Computed values

Q: What does TASK on r2SCAN geometries give for 3C-SiC (F-43m) with Sn on 6.25% of the C sites (3.0×10²¹ cm⁻³) (periodic array of neutral dopants, at the undoped r2SCAN lattice, no spin-orbit coupling) (remark: not checked against measurements; the doped cell is a semimetal; the valence band edge is ill-defined)?
A: The calculated mean energy of the lowest impurity band in the gap (above the valence band edge) is 0.50 eV, the calculated bottom of the lowest impurity band in the gap (above the valence band edge) is 0.26 eV, the calculated top of the lowest impurity band in the gap (above the valence band edge) is 1.20 eV, the filling of the lowest impurity band in the gap is 100 %, the share on Sn of the lowest impurity band in the gap is 36 % and the share on Sn's neighbors of the lowest impurity band in the gap is 22 %.

Task: estimate the r²SCAN result for tellurium-doped 4H-SiC (P6_3mc) containing 1.3×10²¹ cm⁻³ of substitutional Te_C (2.78% of that sublattice) (periodic array of neutral dopants, site beside 4 Si (hexagonal), at the undoped r2SCAN lattice, site symmetry m, no spin-orbit coupling) (remark: not checked against measurements; another form is close in energy, and other methods may prefer it; the valence band edge is ill-defined).
Answer: calculated mean energy of the lowest impurity band in the gap (above the valence band edge) 0.11 eV, calculated bottom of the lowest impurity band in the gap (above the valence band edge) -0.25 eV, calculated top of the lowest impurity band in the gap (above the valence band edge) 0.50 eV, filling of the lowest impurity band in the gap 100 %, share on Te of the lowest impurity band in the gap 26 % and share on Te's neighbors of the lowest impurity band in the gap 8 %

Q: What does TASK on r2SCAN geometries give for germanium-doped 4H-SiC (P6_3mc) containing 1.3×10²¹ cm⁻³ of substitutional Ge_C (2.78% of that sublattice) (ordered array of neutral impurities on quasi-cubic (k) sites, 4 nearest-neighbor Si, pure host's r2SCAN lattice, local symmetry 3m, spin-orbit coupling neglected) (remark: not checked against measurements; another form is close in energy, and other methods may prefer it; the valence band edge is ill-defined)?
A: The calculated mean energy of the lowest impurity band in the gap (above the valence band edge) is 0.19 eV, the calculated bottom of the lowest impurity band in the gap (above the valence band edge) is -0.07 eV, the calculated top of the lowest impurity band in the gap (above the valence band edge) is 0.73 eV, the filling of the lowest impurity band in the gap is 100 %, the share on Ge of the lowest impurity band in the gap is 26 % and the share on Ge's neighbors of the lowest impurity band in the gap is 17 %.

Q: What does HSE06 on r2SCAN geometries give for β-Ga2O3 (C2/m) with Se on 2.78% of the O sites (1.6×10²¹ cm⁻³) (periodic array of neutral dopants, site beside 3 Ga (1 of them tetrahedral), at the undoped r2SCAN lattice, no spin-orbit coupling) (remark: not checked against measurements)?
A: The calculated mean energy of the lowest impurity band in the gap (above the valence band edge) is 0.57 eV, the calculated bottom of the lowest impurity band in the gap (above the valence band edge) is 0.50 eV, the calculated top of the lowest impurity band in the gap (above the valence band edge) is 0.85 eV, the filling of the lowest impurity band in the gap is 100 %, the share on Se of the lowest impurity band in the gap is 31 % and the share on Se's neighbors of the lowest impurity band in the gap is 12 %.

Q: What does LAK on r2SCAN geometries give for 3C-SiC (F-43m) with In on 6.25% of the C sites (3.0×10²¹ cm⁻³) (periodic array of neutral dopants, at the undoped r2SCAN lattice, no spin-orbit coupling) (remark: not checked against measurements; the valence band edge is ill-defined)?
A: The calculated mean energy of the lowest impurity band in the gap (above the valence band edge) is 1.23 eV, the calculated bottom of the lowest impurity band in the gap (above the valence band edge) is 1.02 eV, the calculated top of the lowest impurity band in the gap (above the valence band edge) is 1.71 eV, the filling of the lowest impurity band in the gap is 100 %, the share on In of the lowest impurity band in the gap is 31 % and the share on In's neighbors of the lowest impurity band in the gap is 27 %.

Task: estimate the LAK on r2SCAN geometries result for 3C-SiC (F-43m) with Bi on 3.12% of the C sites (1.5×10²¹ cm⁻³) (periodic array of neutral dopants, at the undoped r2SCAN lattice, no spin-orbit coupling) (remark: not checked against measurements; the valence band edge is ill-defined).
Answer: calculated mean energy of the lowest impurity band in the gap (above the valence band edge) 0.11 eV, calculated bottom of the lowest impurity band in the gap (above the valence band edge) -0.08 eV, calculated top of the lowest impurity band in the gap (above the valence band edge) 0.67 eV, filling of the lowest impurity band in the gap 100 %, share on Bi of the lowest impurity band in the gap 30 % and share on Bi's neighbors of the lowest impurity band in the gap 17 %

Q: What does TASK on r2SCAN geometries give for the P42/mnm phase of SnO2 containing 1.1×10²¹ selenium atoms per cm³ in place of 2.08% of its oxygen atoms (periodic array of neutral dopants, at the undoped r2SCAN lattice, site symmetry m, no spin-orbit coupling) (remark: not checked against measurements; another form is close in energy, and other methods may prefer it)?
A: The calculated mean energy of the lowest impurity band in the gap (above the valence band edge) is 0.30 eV, the calculated bottom of the lowest impurity band in the gap (above the valence band edge) is 0.25 eV, the calculated top of the lowest impurity band in the gap (above the valence band edge) is 0.37 eV, the filling of the lowest impurity band in the gap is 100 %, the share on Se of the lowest impurity band in the gap is 24 % and the share on Se's neighbors of the lowest impurity band in the gap is 9 %.

Q: What does LAK on r2SCAN geometries give for Sn-doped 3C-SiC (F-43m) with 3.12% of the C sites substituted (1.5×10²¹ cm⁻³) (periodically doped with neutral impurities, r2SCAN cell parameters from before doping, excluding SOC) (remark: not checked against measurements; the valence band edge is ill-defined)?
A: The calculated mean energy of the lowest impurity band in the gap (above the valence band edge) is 0.59 eV, the calculated bottom of the lowest impurity band in the gap (above the valence band edge) is 0.43 eV, the calculated top of the lowest impurity band in the gap (above the valence band edge) is 1.10 eV, the filling of the lowest impurity band in the gap is 100 %, the share on Sn of the lowest impurity band in the gap is 35 % and the share on Sn's neighbors of the lowest impurity band in the gap is 22 %.

Q: What does LAK on r2SCAN geometries give for 3C-SiC (F-43m) with Ge on 1.56% of the C sites (7.6×10²⁰ cm⁻³) (periodic array of neutral dopants, at the undoped r2SCAN lattice, no spin-orbit coupling) (remark: not checked against measurements; the valence band edge is ill-defined)?
A: The calculated mean energy of the lowest impurity band in the gap (above the valence band edge) is 0.06 eV, the calculated bottom of the lowest impurity band in the gap (above the valence band edge) is -0.16 eV, the calculated top of the lowest impurity band in the gap (above the valence band edge) is 0.51 eV, the filling of the lowest impurity band in the gap is 100 %, the share on Ge of the lowest impurity band in the gap is 25 % and the share on Ge's neighbors of the lowest impurity band in the gap is 19 %.